- NbRu2Au in No. 123: r²SCAN average Nb Bader charge 1.43 e, average Ru Bader charge -0.29 e, average Au Bader charge -0.86 e
- CaTiSb in No. 129: r²SCAN average Ca Bader charge 1.34 e, average Ti Bader charge 0.69 e, average Sb Bader charge -2.04 e
- La2PdAuZn4 in No. 38: r²SCAN average La Bader charge 1.44 e, average Pd Bader charge -1.05 e, average Au Bader charge -1.23 e, average Zn Bader charge -0.15 e
- YSb3S6 in No. 11: r²SCAN+rVV10 average Y Bader charge 2.02 e, average Sb Bader charge 1.27 e, average S Bader charge -0.97 e